First-principles data

Formula; Case; Functional; Remark; Stable charge state q at EF = EV (amorphous HfO2) [e]; Stable charge state at the CBM of amorphous HfO2 [e]
vacant O site with H and F introduced, near the interface of amorphous HfO2 on amorphous SiO2; z = 0.3 Å into amorphous HfO2, with z = 0 at interface 1; DFT-HSE06; "one site in one model; shallow levels aren't counted"; 2; -2
interstitial O atom in the vicinity of the a-HfO2/a-Al2O3 interface; 0.1 Å from interface 2 inside amorphous Al2O3, coordinated by 1 Al + 2 Hf + 1 O in the 0 charge state and by 1 Al + 2 Hf in the -2 state; DFT-r2SCAN; "one site in one model; shallow levels aren't counted"; 0.00; -2